DFT results

cesium hexafluoroarsenate (R-3m, no. 166) / r2SCAN+rVV10 / V/N 16.7 Å3/atom